compound, space group, method, remark, mean clamped-ion dielectric constant, mean long-wavelength refractive index
triclinic PtSe₆Br₂, P-1, SG4, doubtful, 8.651, 2.941